Tetrakis(dimethylamido)molybdenum adsorbed on clean Co(0001) (0.84 nm² surface unit cell, gas-phase pressure of 10 Pa) was studied in transition-state theory on optB88-vdW//r2SCAN+rVV10 (remark: not checked against measurements; crowded by its periodic images), where its log10 θeq of the intact molecule at 250 °C, neglecting reactions equals 0.0.